Cu2MgSiTeSe3 [Cm] | time-dependent r²SCAN | energy loss at the strongest EEL peak by time-dependent density functional theory: 16.8 eV
Y3GaTe2 [C2/m] | hybrid DFT (HSE06) | volume: 28 Å³ per atom
Rb2Ag2Zn [Immm], spin-orbit: if heavy | linear response in r²SCAN | electron-phonon coupling strength: 0.44
Y₃SbO₇ [Cmcm] | G0W0 with spin-orbit coupling | theoretical band gap: 5.5 eV
AlB2-type HfB2 [P6/mmm] | the Boltzmann equation for a metal (on r²SCAN's electron-phonon coupling, with PBEsol's spin-orbit correction) | electron λ_mfp (300 K, r2SCAN, any SOC correction applied): 43.8 nm | phonon contribution to the electrical resistivity at 300 K at the r2SCAN level, with any spin-orbit coupling (SOC) correction included: 5.58 μΩ·cm | ρ(300 K) for 8 nm × 8 nm wire (r2SCAN, SOC-corrected where applicable): 28.9 μΩ·cm | Drude relaxation time at 300 K (r2SCAN, with any spin-orbit correction): 41.0 fs | r2SCAN electrical resistivity anisotropy ratio (max/min, including any SOC correction): 1.19 | ρph(300 K) along the best-conducting direction (r2SCAN, SOC-corrected where applicable): 5.28 μΩ·cm
Dy2MgTiO6 [P21/c] | hybrid DFT (HSE06) (remark: 4f levels left out) | theoretical Eg^dir: 5.15 eV
wurtzite-derived Mg₂SbN₃, temperature: 300, grain: 50, mass of: Sb, mass: 24.3 | Boltzmann equation in the hybrid HSE06, with Sb's mass set to 24.3 | direction-averaged κL (50 nm grains, 300 K, HSE06 phonon BTE, one element's mass modified): 21.25 W/mK
BaPdCuAl5 [Imm2] | DFT (r2SCAN) | magnetic moment: 0.0 μ_B/atom